Computed values

With a collision-limit estimate on ωB97M-V//PBE0-D3(BJ), we obtain for the gas-phase reaction Ta(SiCl3)Cl4 → TaCl4 + SiCl3 (remark: not checked against measurements) a log10 of the upper limit to the high-pressure-limit rate constant (s⁻¹) at 200 °C of -0.4.
With a collision-limit estimate on ωB97M-V//PBE0-D3(BJ), we obtain for the gas-phase reaction Ge(C5Me5)2 → Ge(C5Me5) + C5Me5 (remark: not checked against measurements) a log10 of the upper limit to the high-pressure-limit rate constant (s⁻¹) at 200 °C of -7.1, a log10 of the upper limit to the high-pressure-limit rate constant (s⁻¹) at 300 °C of -2.4 and a log10 of the upper limit to the high-pressure-limit rate constant (s⁻¹) at 400 °C of 1.0.
With a collision-limit estimate on ωB97M-V//PBE0-D3(BJ), we obtain for the gas-phase reaction Ag(C5Me5) → Ag + C5Me5 (remark: not checked against measurements) a log10 of the upper limit to the high-pressure-limit rate constant (s⁻¹) at 200 °C of 4.1, a log10 of the upper limit to the high-pressure-limit rate constant (s⁻¹) at 300 °C of 6.2 and a log10 of the upper limit to the high-pressure-limit rate constant (s⁻¹) at 400 °C of 7.6.
With a collision-limit estimate on CCSD(T)//PBE0-D3(BJ), we obtain for the gas-phase reaction Sr(NEt2)2 → Sr(NEt2) + NEt2 (remark: not checked against measurements) a log10 of the upper limit to the high-pressure-limit rate constant (s⁻¹) at 400 °C of -2.0.
With a collision-limit estimate on r²SCAN-D4//PBE0-D3(BJ), we obtain for the gas-phase reaction AuMe3(NCMe) → AuMe3 + MeCN (NCMe: acetonitrile) (remark: not checked against measurements) a log10 of the upper limit to the high-pressure-limit rate constant (s⁻¹) at 200 °C of 8.1, a log10 of the upper limit to the high-pressure-limit rate constant (s⁻¹) at 300 °C of 9.8 and a log10 of the upper limit to the high-pressure-limit rate constant (s⁻¹) at 400 °C of 10.9.
With a collision-limit estimate on CCSD(T)//PBE0-D3(BJ), we obtain for the gas-phase reaction NiCl2(NCMe) → NiCl2 + MeCN (NCMe: acetonitrile) (remark: not checked against measurements; the program warned about an electronic state) a log10 of the upper limit to the high-pressure-limit rate constant (s⁻¹) at 200 °C of 5.9, a log10 of the upper limit to the high-pressure-limit rate constant (s⁻¹) at 300 °C of 7.6 and a log10 of the upper limit to the high-pressure-limit rate constant (s⁻¹) at 400 °C of 8.9.
Calculations on the gas-phase reaction Hf(NHMe)(OMe)3 → Hf(OMe)3 + NHMe with a collision-limit estimate on ωB97M(2)//PBE0-D3(BJ) (remark: not checked against measurements) yield a log10 of the upper limit to the high-pressure-limit rate constant (s⁻¹) at 200 °C of -24.5, a log10 of the upper limit to the high-pressure-limit rate constant (s⁻¹) at 300 °C of -16.8 and a log10 of the upper limit to the high-pressure-limit rate constant (s⁻¹) at 400 °C of -11.4.
Calculations on the gas-phase reaction AlCl3(py) → AlCl3 + pyridine (py: pyridine) with a collision-limit estimate on r²SCAN-D4//PBE0-D3(BJ) (remark: not checked against measurements) yield a log10 of the upper limit to the high-pressure-limit rate constant (s⁻¹) at 200 °C of -0.5 and a log10 of the upper limit to the high-pressure-limit rate constant (s⁻¹) at 300 °C of 2.8.
With a collision-limit estimate on CCSD(T)//PBE0-D3(BJ), we obtain for the gas-phase reaction TaCl4(acac) → TaCl3(acac) + Cl (acac: acetylacetonato) (remark: not checked against measurements; the program warned about an electronic state) a log10 of the upper limit to the high-pressure-limit rate constant (s⁻¹) at 200 °C of -22.6, a log10 of the upper limit to the high-pressure-limit rate constant (s⁻¹) at 300 °C of -15.6 and a log10 of the upper limit to the high-pressure-limit rate constant (s⁻¹) at 400 °C of -10.7.
Calculations on the gas-phase reaction MoCl4(NCMe)2 → MoCl4(NCMe) + MeCN (NCMe: acetonitrile) with a collision-limit estimate on PBE0-D3(BJ) (remark: not checked against measurements) yield a log10 of the upper limit to the high-pressure-limit rate constant (s⁻¹) at 200 °C of 12.3.
With a collision-limit estimate on ωB97M(2)//PBE0-D3(BJ), we obtain for the gas-phase reaction Mo(Me-amd)3 → Mo(Me-amd)2 + Me-amd (Me-amd: N,N'-dimethylacetamidinato) (remark: not checked against measurements) a log10 of the upper limit to the high-pressure-limit rate constant (s⁻¹) at 200 °C of -19.3, a log10 of the upper limit to the high-pressure-limit rate constant (s⁻¹) at 300 °C of -12.3 and a log10 of the upper limit to the high-pressure-limit rate constant (s⁻¹) at 400 °C of -7.5.
With a collision-limit estimate on ωB97M-V//PBE0-D3(BJ), we obtain for the gas-phase reaction Hf(hmds)(OMe)3 → Hf(OMe)3 + hmds (hmds: bis(trimethylsilyl)amido) (remark: not checked against measurements) a log10 of the upper limit to the high-pressure-limit rate constant (s⁻¹) at 200 °C of -30.9, a log10 of the upper limit to the high-pressure-limit rate constant (s⁻¹) at 300 °C of -21.8 and a log10 of the upper limit to the high-pressure-limit rate constant (s⁻¹) at 400 °C of -15.4.
Calculations on the gas-phase reaction Co(Me-amd)2 → Co(Me-amd) + Me-amd (Me-amd: N,N'-dimethylacetamidinato) with a collision-limit estimate on PBE0-D3(BJ) (remark: not checked against measurements; a ground state's spin is unsure) yield a log10 of the upper limit to the high-pressure-limit rate constant (s⁻¹) at 200 °C of -23.4, a log10 of the upper limit to the high-pressure-limit rate constant (s⁻¹) at 300 °C of -15.8 and a log10 of the upper limit to the high-pressure-limit rate constant (s⁻¹) at 400 °C of -10.4.
Calculations on the gas-phase reaction TiF(OMe)3 → TiF(OMe)2 + OMe with a collision-limit estimate on PBE0-D3(BJ) (remark: not checked against measurements) yield a log10 of the upper limit to the high-pressure-limit rate constant (s⁻¹) at 200 °C of -22.3, a log10 of the upper limit to the high-pressure-limit rate constant (s⁻¹) at 300 °C of -15.0 and a log10 of the upper limit to the high-pressure-limit rate constant (s⁻¹) at 400 °C of -9.8.
With a collision-limit estimate on PBE0-D3(BJ), we obtain for the gas-phase reaction Al(iPr-amd)3 → Al(iPr-amd)2 + iPr-amd (iPr-amd: N,N'-diisopropylacetamidinato) (remark: not checked against measurements) a log10 of the upper limit to the high-pressure-limit rate constant (s⁻¹) at 300 °C of -17.7.
Calculations on the gas-phase reaction RhCl(PF3)2 → RhCl(PF3) + PF3 with a collision-limit estimate on ωB97M(2)//PBE0-D3(BJ) (remark: not checked against measurements; spin-orbit coupling is treated only roughly; a ground state's spin is unsure) yield a log10 of the upper limit to the high-pressure-limit rate constant (s⁻¹) at 300 °C of -0.8 and a log10 of the upper limit to the high-pressure-limit rate constant (s⁻¹) at 400 °C of 2.2.
With a collision-limit estimate on ωB97M(2)//PBE0-D3(BJ), we obtain for the gas-phase reaction CuCp(NCMe) → CuCp + MeCN (NCMe: acetonitrile) (remark: not checked against measurements) a log10 of the upper limit to the high-pressure-limit rate constant (s⁻¹) at 200 °C of -1.5, a log10 of the upper limit to the high-pressure-limit rate constant (s⁻¹) at 300 °C of 1.8 and a log10 of the upper limit to the high-pressure-limit rate constant (s⁻¹) at 400 °C of 4.1.
Calculations on the gas-phase reaction Cu(C5Me5)2 → Cu(C5Me5) + C5Me5 with a collision-limit estimate on r²SCAN-D4//PBE0-D3(BJ) (remark: not checked against measurements; the functionals disagree widely) yield a log10 of the upper limit to the high-pressure-limit rate constant (s⁻¹) at 200 °C of -9.5, a log10 of the upper limit to the high-pressure-limit rate constant (s⁻¹) at 300 °C of -4.5 and a log10 of the upper limit to the high-pressure-limit rate constant (s⁻¹) at 400 °C of -1.0.
With a collision-limit estimate on PBE0-D3(BJ), we obtain for the gas-phase reaction MgCpMe → MgCp + Me (remark: not checked against measurements) a log10 of the upper limit to the high-pressure-limit rate constant (s⁻¹) at 200 °C of -11.3, a log10 of the upper limit to the high-pressure-limit rate constant (s⁻¹) at 300 °C of -6.3 and a log10 of the upper limit to the high-pressure-limit rate constant (s⁻¹) at 400 °C of -2.8.
Calculations on the gas-phase reaction LaCp2(CF3) → LaCp2 + CF3 with a collision-limit estimate on ωB97M(2)//PBE0-D3(BJ) (remark: not checked against measurements) yield a log10 of the upper limit to the high-pressure-limit rate constant (s⁻¹) at 200 °C of -18.5, a log10 of the upper limit to the high-pressure-limit rate constant (s⁻¹) at 300 °C of -11.9 and a log10 of the upper limit to the high-pressure-limit rate constant (s⁻¹) at 400 °C of -7.2.
Calculations on the gas-phase reaction TiH(OMe)3 → Ti(OMe)3 + H with a collision-limit estimate on CCSD(T)//PBE0-D3(BJ) (remark: not checked against measurements) yield a log10 of the upper limit to the high-pressure-limit rate constant (s⁻¹) at 200 °C of -10.9, a log10 of the upper limit to the high-pressure-limit rate constant (s⁻¹) at 300 °C of -6.0 and a log10 of the upper limit to the high-pressure-limit rate constant (s⁻¹) at 400 °C of -2.5.
Calculations on the gas-phase reaction GaMe2(O2CH) → GaMe2 + O2CH with a collision-limit estimate on CCSD(T)//PBE0-D3(BJ) (remark: not checked against measurements; a large T1 diagnostic; the program warned about an electronic state) yield a log10 of the upper limit to the high-pressure-limit rate constant (s⁻¹) at 200 °C of -36.1, a log10 of the upper limit to the high-pressure-limit rate constant (s⁻¹) at 300 °C of -26.4 and a log10 of the upper limit to the high-pressure-limit rate constant (s⁻¹) at 400 °C of -19.6.
Calculations on the gas-phase reaction RhH(PF3)4 → RhH(PF3)3 + PF3 with a collision-limit estimate on PBE0-D3(BJ) (remark: not checked against measurements) yield a log10 of the upper limit to the high-pressure-limit rate constant (s⁻¹) at 200 °C of 5.1, a log10 of the upper limit to the high-pressure-limit rate constant (s⁻¹) at 300 °C of 7.7 and a log10 of the upper limit to the high-pressure-limit rate constant (s⁻¹) at 400 °C of 9.5.
With a collision-limit estimate on CCSD(T)//PBE0-D3(BJ), we obtain for the gas-phase reaction GeCl3(OAc) → GeCl3 + OAc (remark: not checked against measurements; the program warned about an electronic state) a log10 of the upper limit to the high-pressure-limit rate constant (s⁻¹) at 200 °C of -22.4, a log10 of the upper limit to the high-pressure-limit rate constant (s⁻¹) at 300 °C of -15.1 and a log10 of the upper limit to the high-pressure-limit rate constant (s⁻¹) at 400 °C of -9.9.
Calculations on the gas-phase reaction Ti(NMe2)3(OAc) → Ti(NMe2)3 + OAc with a collision-limit estimate on CCSD(T)//PBE0-D3(BJ) (remark: not checked against measurements; the program warned about an electronic state) yield a log10 of the upper limit to the high-pressure-limit rate constant (s⁻¹) at 200 °C of -36.3, a log10 of the upper limit to the high-pressure-limit rate constant (s⁻¹) at 300 °C of -26.6 and a log10 of the upper limit to the high-pressure-limit rate constant (s⁻¹) at 400 °C of -19.7.
Calculations on the gas-phase reaction Cr(CO)5(PF3) → Cr(CO)4(PF3) + CO with a collision-limit estimate on ωB97M(2)//PBE0-D3(BJ) (remark: not checked against measurements) yield a log10 of the upper limit to the high-pressure-limit rate constant (s⁻¹) at 200 °C of -3.0, a log10 of the upper limit to the high-pressure-limit rate constant (s⁻¹) at 300 °C of 0.8 and a log10 of the upper limit to the high-pressure-limit rate constant (s⁻¹) at 400 °C of 3.4.
Calculations on the gas-phase reaction Ru(CO)4(py) → Ru(CO)4 + pyridine (py: pyridine) with a collision-limit estimate on r²SCAN-D4//PBE0-D3(BJ) (remark: not checked against measurements) yield a log10 of the upper limit to the high-pressure-limit rate constant (s⁻¹) at 200 °C of 6.3, a log10 of the upper limit to the high-pressure-limit rate constant (s⁻¹) at 300 °C of 8.4 and a log10 of the upper limit to the high-pressure-limit rate constant (s⁻¹) at 400 °C of 9.9.
Calculations on the gas-phase reaction Al(SiH3)Cl2 → Al(SiH3)Cl + Cl with a collision-limit estimate on PBE0-D3(BJ) (remark: not checked against measurements) yield a log10 of the upper limit to the high-pressure-limit rate constant (s⁻¹) at 200 °C of -35.1, a log10 of the upper limit to the high-pressure-limit rate constant (s⁻¹) at 300 °C of -26.0 and a log10 of the upper limit to the high-pressure-limit rate constant (s⁻¹) at 400 °C of -19.6.
Calculations on the gas-phase reaction Ir(iPr-amd)(CO)2 → Ir(iPr-amd)(CO) + CO (iPr-amd: N,N'-diisopropylacetamidinato) with a collision-limit estimate on ωB97M(2)//PBE0-D3(BJ) (remark: not checked against measurements) yield a log10 of the upper limit to the high-pressure-limit rate constant (s⁻¹) at 400 °C of -3.5.
With a collision-limit estimate on r²SCAN-D4//PBE0-D3(BJ), we obtain for the gas-phase reaction RhCp(CO)(NCMe) → RhCp(CO) + MeCN (NCMe: acetonitrile) (remark: not checked against measurements; the program warned about an electronic state; a ground state's spin is unsure) a log10 of the upper limit to the high-pressure-limit rate constant (s⁻¹) at 200 °C of 1.9.
With a collision-limit estimate on PBE0-D3(BJ), we obtain for the gas-phase reaction MnCp(CO)2(NMe3) → MnCp(CO)(NMe3) + CO (remark: not checked against measurements; a ground state's spin is unsure) a log10 of the upper limit to the high-pressure-limit rate constant (s⁻¹) at 200 °C of 2.9.
With a collision-limit estimate on PBE0-D3(BJ), we obtain for the gas-phase reaction TaF5(NCMe) → TaF5 + MeCN (NCMe: acetonitrile) (remark: not checked against measurements) a log10 of the upper limit to the high-pressure-limit rate constant (s⁻¹) at 200 °C of 7.6, a log10 of the upper limit to the high-pressure-limit rate constant (s⁻¹) at 300 °C of 9.3 and a log10 of the upper limit to the high-pressure-limit rate constant (s⁻¹) at 400 °C of 10.4.